Simulation summary

crystal	space group	theory	result
Li2 S4 Si1 Zn1	Pmn21, No. 31	r2SCAN+rVV10	mass density 2.57 g/cm^3; crystal binding energy relative to isolated atoms 3.92 eV per atom
Gd1 H4 Rh3	Pm-3n, No. 223	DFT (r2SCAN)	mass density 9.96 g/cm^3; crystal binding energy relative to isolated atoms 4.01 eV per atom; DOS at the Fermi level 0.47 per eV per atom
C1 Co1 O5 Sr2	Ima2, No. 46	DFT (r2SCAN)	mass density 4.69 g/cm^3; E_compound − E_competing phases 55 meV atom⁻¹; crystal binding energy relative to isolated atoms 5.59 eV per atom
As2 Eu1 Rh4 Sb1	P4/mmm, No. 123	DFT (r2SCAN)	mass density 9.48 g/cm^3; crystal binding energy relative to isolated atoms 4.76 eV per atom; DOS at the Fermi level 0.48 per eV per atom